Computed values

## TiIr2Ga [I4/mmm], -3% uniaxial strain along [001]
PET-OMat-S (machine-learned potential) results
energy relative to the unstrained structure: 6.551 meV atom⁻¹
stress along the uniaxial loading direction (positive for tension): -4.882 GPa